[DFT-HSE06] As2Se3 (arsenic triselenide) (C2/m), two-dimensional structure, 1 ML: valence band maximum below the vacuum level = 5.52 eV
[LAK] zircon-type gadolinium vanadate(110) surface, film thickness 10.3 Å: valence band maximum below the vacuum level = 7.79 eV
[DFT-HSE06] SnSi5(010) surface (Imm2), 17.8-Å-thick slab passivated with hydrogen: valence band maximum below the vacuum level = 4.60 eV
[DFT (LDA)] InGaSSe (R3m), two-dimensional structure, thickness of 3 layers (remark: doubtful): valence band maximum below the vacuum level = 4.90 eV
[r2SCAN+D3(BJ)] ZnSiN2 (zinc silicon nitride) (P3m1), (11-20) surface plane, film thickness 13.8 Å: valence band maximum below the vacuum level = 4.99 eV
[WC] YAlO3 (R-3c), (11-20) surface, 10.5 Å film: valence band maximum below the vacuum level = 6.47 eV
[DFT-PBE] zinc-blende boron phosphide(110) surface, film thickness 11.3 Å: valence band maximum below the vacuum level = 5.56 eV
[DFT (LDA)] Si2CGe (Cm), (010) surface, 8.5 Å film: valence band maximum below the vacuum level = 5.12 eV
[PBE+D3(BJ)] SrCuO2(001) surface (Cmcm), film thickness 7.8 Å: valence band maximum below the vacuum level = 3.94 eV
[DFT-PBEsol] Hg2ZnTe3(010) surface (Imm2), film thickness 6.9 Å: valence band maximum below the vacuum level = 5.05 eV
[DFT-r2SCAN] wurtzite InSb (P63mc), (10-10) surface, 4.0 Å film: valence band maximum below the vacuum level = 5.03 eV [observed: InSb (F-43m): ionisation energy = 4.77 eV (photothreshold)]
[DFT-PBE] BiSbSe2Te, two-dimensional structure: valence band maximum below the vacuum level = 5.55 eV
[DFT-PBE] CdSnTe2(11-20) surface (R-3m), film thickness 4.4 Å: valence band maximum below the vacuum level = 4.93 eV
[HSE06@PBE] vacancy-ordered double perovskite Cs2PbCl6 (Fm-3m), (110) surface, 7.7 Å film: valence band maximum below the vacuum level = 8.32 eV
[DFT-PBEsol] As2Te3 (arsenic telluride), neutral tellurium vacancy (site 2 of 2) in a sheet, 30-atom host supercell (remark: doubtful: it relaxed to a cell whose proportions differ from the given one's by over 8%): valence band maximum below the vacuum level = 4.53 eV
[DFT-PBEsol] monoclinic GaAlO3 (C2/m), (100) surface, 11.8 Å film: valence band maximum below the vacuum level = 7.18 eV
[DFT-PBEsol] CdZn2O3(010) surface (Imm2), film thickness 20.0 Å: valence band maximum below the vacuum level = 6.12 eV
[DFT-PBEsol] B1 cesium chloride(110) surface, film thickness 9.8 Å: valence band maximum below the vacuum level = 5.54 eV [observed: CsCl (Pm-3m): ionisation energy = 7.71 eV (photoelectric threshold)]
[HSE03] Sb2Se2Te, sheet, under +1.5% of biaxial strain in its plane (remark: doubtful): valence band maximum below the vacuum level = 5.39 eV
[DFT (LDA)] B1 potassium fluoride(110) surface, film thickness 15.0 Å: valence band maximum below the vacuum level = 5.90 eV [observed: KF (Fm-3m): ionisation energy = 10.44 eV (photoelectric threshold)]
[DFT-PBEsol] BaCd2P2(11-20) surface (P-3m1), film thickness 4.5 Å: valence band maximum below the vacuum level = 4.01 eV
[DFT-r2SCAN] HfTiSe4 (C2/m), two-dimensional structure, 1 ML: valence band maximum below the vacuum level = 5.57 eV
[HSE06@PBE] CdZnS2 (P3m1), (11-20) surface, 3.9 Å film: valence band maximum below the vacuum level = 7.05 eV
[DFT-PBE] HgZnSe2(11-20) surface (P3m1), film thickness 4.1 Å: valence band maximum below the vacuum level = 5.70 eV